crystal	symmetry	system	functional	remark	result
dried amorphous SiO2 substrate with exposed, strained silicon sites and 1.4 × 10¹⁴ free OH groups per cm²	-	C atom (in C6H10; bonded to 2 H and 2 C; one of 2 alike) of reacted 3-hexyne (inserted into a surface Si-O bond), 0.69 nm⁻² coverage	r2SCAN ΔSCF on r2SCAN+rVV10 geometries	its lab check passed, but had no case like this; one small patch, and a learned potential made the glass; the surface is metastable, as it has a lower form; other products may be lower	core-level C 1s binding energy (from the vacuum level of the adsorbate-free surface, calibrated to one measured line) 290.60 eV
Ir(111) slab, initially bare, with Cl surface coverage of 3.9 atoms per square nanometre	-	lateral cell area of 0.76 nm²	r2SCAN+rVV10	-	mean Bader charge (added Cl bonded to 3 Ir, in an fcc hollow) -0.38 e; mean Cl-Ir bond length (added Cl bonded to 3 Ir, in an fcc hollow) 2.506 Å
Al2O3	R-3c	corundum-type structure, in shear on (11-20) along [1-100], other stresses relaxed	RPBE	past the first instability in r2SCAN	true shear stress (at 17.5% shear strain) 15.4 GPa; true shear stress (at 21% shear strain) 13.8 GPa
single Co atom on freestanding graphene with a divacancy reconstructed into three pentagons and three heptagons	-	where the adatom comes to rest	r2SCAN+rVV10	the spin state depends on the k-mesh	Hirshfeld moment of Co 1.74 μB; net spin moment 1.01 μB